First-principles data

HSE06 hybrid DFT predicts that the (100) face of tetragonal ordered Zr0.5Hf0.5O2 (space group I-4m2, #119) (4.0 Å thin film) has a theoretical E_gap of 6.13 eV.